Simulation summary

Crystal, Space group, Method, Volumetric mass density [g/cm³], Signed distance to the hull of all other phases (positive above) [meV atom⁻¹]
hexagonal CrWCl6, "P-62m, No. 189", r2SCAN+U+rVV10, 3.82, 45